[r2SCAN] amorphous InGaZnO4 generated with a cooling rate of 3 K/ps, Zn atom (bonded to 5 O; to 4 O without the defect; 2.77 Å from the defect) at interstitial H (charge -1; as a hydroxyl; nearest metals In at 2.5 Å, In at 2.5 Å, In at 2.7 Å, Zn at 2.8 Å and Zn at 2.8 Å) (remark: not checked against measurements; a learned potential made the glass; it may ionize in a larger cell; metals trap two of the electrons, and in HSE06 such forms are almost never as stable as charge +1; includes a lasting rearrangement of the glass; without the cell's charged background, about 0.2 eV higher per unit of positive charge; with the core hole its sign may differ): initial-state Zn 1s core-level binding energy shift relative to the Zn average in the defect-free film = 0.26 eV, Zn 1s BE shift (initial state only, same atom, defective minus pristine) = 0.38 eV